Calculated properties

r2SCAN+rVV10 predicts that Hf(NEt2)4 adsorbed on α-cristobalite SiO2(101) with 4.9 single silanols per nm² (coverage 0.61 per nm², reacted: HfC16H41N4 (with H from the surface, on O)) (remark: this method missed its lab check; other products may be lower) has a reactive adsorption energy E_ads vs. gas-phase adsorbate (more negative = stronger binding) of -1.95 eV. RPBE-D3//r2SCAN+rVV10 predicts that AlMe2Cl adsorbed on fluorinated wurtzite ZnO(10-10), with 11.9 F per nm² (coverage 0.75 per nm², reacted: split into AlC2H6 (on F, O and Zn) and Cl (on Zn), 1 Al-Cl bond opened) (remark: not checked against measurements; counts from the monomer, though the vapour can be largely dimers; the surface is metastable, as it has a lower form; other products may be lower) has a reactive adsorption energy E_ads vs. gas-phase adsorbate (more negative = stronger binding) of -1.38 eV. vdW-DF2 predicts that SOCl2 adsorbed on bare Co(0001) (coverage 1.19 per nm², reacted: split into S (on Co), O (on Co) and 2 × Cl (on Co), 1 S-O and 2 S-Cl bonds opened) (remark: the same calculation in r2SCAN+rVV10 missed its lab check) has a reactive adsorption energy E_ads vs. gas-phase adsorbate (more negative = stronger binding) of -6.14 eV. RPBE-D3//r2SCAN+rVV10 gives SiCl4/F-covered GaN(0001), 3 F per 4 top Ga (coverage 0.95 per nm², reacted: split into SiCl3 (on F) and Cl (on Ga), 1 Si-Cl bond opened) (remark: not checked against measurements; the slab has an unscreened polarization field; other products may be lower) a reactive adsorption energy E_ads vs. gas-phase adsorbate (more negative = stronger binding) of -1.28 eV. r2SCAN+rVV10 gives HCl adsorbate on the clean (111) surface of nickel (coverage 1.20 per nm², reacted: split into Cl (on Ni) and H (on Ni), 1 Cl-H bond opened) (remark: this method missed its lab check; other products may be lower) a reactive adsorption energy E_ads vs. gas-phase adsorbate (more negative = stronger binding) of -2.19 eV. rev-vdW-DF2 predicts that MeOH adsorbed on bare TiN(111), ending in Ti (coverage 1.08 per nm², reacted: split into CH3 (on Ti) and OH (on Ti), 1 C-O bond opened) (remark: the same calculation in r2SCAN+rVV10 missed its lab check; other products may be lower) has a reactive adsorption energy E_ads vs. gas-phase adsorbate (more negative = stronger binding) of -4.77 eV. r2SCAN+rVV10 gives ZnMe2 adsorbed on bare Mo(110) (coverage 0.89 per nm², reacted: split into ZnCH3 (on Mo) and CH3 (on Mo), 1 Zn-C bond opened) (remark: this method missed its lab check; other products may be lower) a reactive adsorption energy E_ads vs. gas-phase adsorbate (more negative = stronger binding) of -2.53 eV. ωB97M-V//r2SCAN+rVV10 gives InMe3 adsorbed on Si(100)-(2×1), with one F on each dimer atom (coverage 0.85 per nm², reacted: split into InC2H6F (with F from the surface, unbound) and CH3 (on Si), 1 In-C bond opened) (remark: not checked against measurements; other products may be lower) a reactive adsorption energy E_ads vs. gas-phase adsorbate (more negative = stronger binding) of -1.77 eV. rev-vdW-DF2//r2SCAN+rVV10 gives SiH4 on pristine rutile-type TiO2(110) (coverage 0.87 per nm², reacted: split into SiH3 (on O) and H (on O), 1 Si-H bond opened) (remark: not checked against measurements; electrons probably enter the slab's conduction band, so it's sensitive to the cell and method; depends on the slab's thickness; other products may be lower) a reactive adsorption energy E_ads vs. gas-phase adsorbate (more negative = stronger binding) of -1.39 eV. r2SCAN+rVV10 gives PF5 adsorbate on a hydroxylated α-Al2O3(0001) surface with a bridging OH coverage of 15.3 per nm² (coverage 0.73 per nm², reacted: split into POHF4 (with OH from the surface, unbound) and F (on Al), 1 P-F bond opened) (remark: not checked against measurements; other products may be lower) a reactive adsorption energy E_ads vs. gas-phase adsorbate (more negative = stronger binding) of -1.75 eV. HSE06-D3//r2SCAN+rVV10 predicts that SiBr4 on amorphous HfO2 with 6.7 OH/nm² (coverage 0.84 per nm², reacted: split into SiBr3 (on O) and Br (on Hf), 1 Br-Si bond opened) (remark: not checked against measurements; one small patch, and a learned potential made the glass; other products may be lower) has a reactive adsorption energy E_ads vs. gas-phase adsorbate (more negative = stronger binding) of -2.56 eV. RPBE-D3//r2SCAN+rVV10 gives HCl on clean amorphous InGaZnO4 (coverage 0.86 per nm², reacted: split into Cl (on Zn) and H (on O), 1 Cl-H bond opened) (remark: not checked against measurements; one small patch, and a learned potential made the glass; other products may be lower) a reactive adsorption energy E_ads vs. gas-phase adsorbate (more negative = stronger binding) of -2.18 eV. r2SCAN+rVV10 gives Si2H6 on the bare (001) surface of TiSi2 in the C54 structure (coverage 0.64 per nm², reacted: split into 2 × SiH3 (on Si and Ti), 1 Si-Si bond opened) (remark: not checked against measurements; the thin slab distorts; the surface is metastable, as it has a lower form; other products may be lower) a reactive adsorption energy E_ads vs. gas-phase adsorbate (more negative = stronger binding) of -2.26 eV. rev-vdW-DF2 gives O3 adsorbate on the clean (110) surface of tantalum (coverage 0.81 per nm², reacted: split into 3 × O (on Ta), 2 O-O bonds opened) (remark: the same calculation in r2SCAN+rVV10 missed its lab check) a reactive adsorption energy E_ads vs. gas-phase adsorbate (more negative = stronger binding) of -16.51 eV. r2SCAN+rVV10 gives H2S on the fluorinated (111) surface of bixbyite Y2O3 carrying 9.3 F atoms per nm² (coverage 0.52 per nm², reacted: split into SH (on Y) and H (on O), 1 S-H bond opened) (remark: not checked against measurements; one of several forms of this termination; other products may be lower) a reactive adsorption energy E_ads vs. gas-phase adsorbate (more negative = stronger binding) of -0.91 eV. vdW-DF2 gives GaCl3 adsorbate on the clean (0001) surface of ruthenium (coverage 0.99 per nm², reacted: split into GaCl (on Ru) and 2 × Cl (on Ru), 2 Ga-Cl bonds opened) (remark: the same calculation in r2SCAN+rVV10 missed its lab check; counts from the monomer, though the vapour can be largely dimers; other products may be lower) a reactive adsorption energy E_ads vs. gas-phase adsorbate (more negative = stronger binding) of -3.09 eV. vdW-DF2 predicts that ZnMe2 adsorbed on Ir(111), with a quarter layer of O in fcc hollows (2×2) (coverage 0.98 per nm², reacted: split into ZnCH3 (on Ir) and CH3 (on Ir), 1 Zn-C bond opened) (remark: not checked against measurements) has a reactive adsorption energy E_ads vs. gas-phase adsorbate (more negative = stronger binding) of -1.44 eV. vdW-DF2 gives H2S adsorbate on the clean (111) surface of rhodium (coverage 1.01 per nm², reacted: split into S (on Rh) and 2 × H (on Rh), 2 S-H bonds opened) (remark: the same calculation in r2SCAN+rVV10 missed its lab check; other products may be lower) a reactive adsorption energy E_ads vs. gas-phase adsorbate (more negative = stronger binding) of -2.22 eV. HSE06-D3//r2SCAN+rVV10 predicts that SiMe3(NMe2) adsorbed on bare β-Si3N4(0001) (coverage 0.67 per nm², reacted: split into SiC4H11N (on N and Si), H (on N) and CH3 (on Si), 1 Si-C and 1 C-H bonds opened) (remark: not checked against measurements; the surface is metastable, as it has a lower form; other products may be lower) has a reactive adsorption energy E_ads vs. gas-phase adsorbate (more negative = stronger binding) of -5.80 eV. ωB97M-V//r2SCAN+rVV10 gives ZnEt2 adsorbed on Ge(100)-(2×1), with one OH and one H on each dimer, and every OH on the same side of the row (coverage 0.78 per nm², reacted: split into ZnC2H6O (with OH from the surface, on O) and C2H5 (on Ge), 1 Zn-C bond opened) (remark: not checked against measurements; other products may be lower) a reactive adsorption energy E_ads vs. gas-phase adsorbate (more negative = stronger binding) of -1.61 eV. rev-vdW-DF2 gives PhSH adsorbed on bare W(110) (coverage 0.88 per nm², reacted: split into C6H5S (on W) and H (on W), 1 S-H bond opened) (remark: the same calculation in r2SCAN+rVV10 missed its lab check; other products may be lower) a reactive adsorption energy E_ads vs. gas-phase adsorbate (more negative = stronger binding) of -5.24 eV. r2SCAN+rVV10 gives SiF4 adsorbed on bare RuAl(110) (coverage 1.00 per nm², reacted: split into SiF3 (on Ru) and F (on Al and Ru), 1 Si-F bond opened) (remark: this method missed its lab check; other products may be lower) a reactive adsorption energy E_ads vs. gas-phase adsorbate (more negative = stronger binding) of -0.96 eV. HSE06-D3//r2SCAN+rVV10 predicts that GaCl3 adsorbed on bare β-Ga2O3(010) (coverage 0.73 per nm², reacted: split into GaCl2 (on Ga and O) and Cl (on Ga), 1 Ga-Cl bond opened) (remark: not checked against measurements; counts from the monomer, though the vapour can be largely dimers; the surface is metastable, as it has a lower form; other products may be lower) has a reactive adsorption energy E_ads vs. gas-phase adsorbate (more negative = stronger binding) of -4.00 eV. ωB97M-V//r2SCAN+rVV10 predicts that SiCl4/In0.5Ga0.5As(110), clean surface (coverage 0.69 per nm², reacted: split into SiCl3 (on As) and Cl (on Ga), 1 Si-Cl bond opened) (remark: the same calculation in r2SCAN+rVV10 missed its lab check; the alloy is an ordered stand-in; other products may be lower) has a reactive adsorption energy E_ads vs. gas-phase adsorbate (more negative = stronger binding) of -1.48 eV. vdW-DF2 predicts that HBr adsorbate on the clean (0001) surface of titanium (coverage 0.84 per nm², reacted: split into Br (on Ti) and H (on Ti), 1 Br-H bond opened) (remark: the same calculation in r2SCAN+rVV10 missed its lab check; other products may be lower) has a reactive adsorption energy E_ads vs. gas-phase adsorbate (more negative = stronger binding) of -3.82 eV. rev-vdW-DF2 predicts that SiMe3Cl adsorbed on bare cubic TaN(100), distorted (coverage 0.65 per nm², reacted: split into SiC3H9 (on Ta) and Cl (on Ta), 1 Si-Cl bond opened) (remark: the same calculation in r2SCAN+rVV10 missed its lab check; the thin slab distorts; the surface is metastable, as it has a lower form; other products may be lower) has a reactive adsorption energy E_ads vs. gas-phase adsorbate (more negative = stronger binding) of -1.86 eV. ωB97M-V//r2SCAN+rVV10 gives ZrCl4 on hydroxylated bixbyite In2O3(111) with 3.4 bridging OH per nm² (coverage 0.56 per nm², reacted: split into ZrCl3 (on In and O) and Cl (on In), 1 Zr-Cl bond opened) (remark: not checked against measurements; other products may be lower) a reactive adsorption energy E_ads vs. gas-phase adsorbate (more negative = stronger binding) of -3.69 eV. r2SCAN+rVV10 predicts that SiH3(NMe2) adsorbed on bare Si0.5Ge0.5(100), with buckled dimers (p(2×2)) (coverage 0.82 per nm², reacted: split into SiH3 (on Ge) and C2H6N (on Si), 1 Si-N bond opened) (remark: this method missed its lab check; one random arrangement of the alloy; other products may be lower) has a reactive adsorption energy E_ads vs. gas-phase adsorbate (more negative = stronger binding) of -2.10 eV. rev-vdW-DF2//r2SCAN+rVV10 predicts that NH3 adsorbed on hydroxylated rutile SnO2(110), with 4.7 terminal OH and 4.7 bridging OH per nm² (coverage 0.78 per nm², reacted: NH4 (with H from the surface, unbound)) (remark: not checked against measurements; depends on the slab's thickness; other products may be lower) has a reactive adsorption energy E_ads vs. gas-phase adsorbate (more negative = stronger binding) of -0.63 eV. rev-vdW-DF2 gives MoF6/RuO2(110), clean surface (coverage 0.85 per nm², reacted: split into MoOF4 (with O from the surface, on Ru) and 2 × F (on Ru), 2 Mo-F bonds opened) (remark: the same calculation in r2SCAN+rVV10 missed its lab check; other products may be lower) a reactive adsorption energy E_ads vs. gas-phase adsorbate (more negative = stronger binding) of -2.07 eV.